When the initial uptake of HfCl4 after the inhibitor pivalic acid (100 Pa; a full layer wherever it stays) on bare Cu(111) vs. a-SiO$_{2}$ (4.1 OH/nm²) (P$_{prec}$ = 10 Pa) is calculated with transition-state theory on r2SCAN+rVV10 (no better than guessing on published processes) (remark: this method missed its lab check on sticking probabilities; first steps on ideal surfaces, not a film's selectivity; one patch of a glass that a learned potential made; the limits are for a further step that takes 1 s or no time; the slab has a lower form; this approach missed its lab check on selectivity; uptake on Cu(111) is rough; uptake on SiO2 may be too low), the lower limit of log10 of the uptake rate on Cu(111) over that on SiO2 (150 °C) is -12.0, the lower limit of log10 of the uptake rate on Cu(111) over that on SiO2 (250 °C) is -10.2, the upper limit of log10 of the uptake rate on Cu(111) over that on SiO2 (150 °C) is -6.4 and the upper limit of log10 of the uptake rate on Cu(111) over that on SiO2 (250 °C) is -5.4.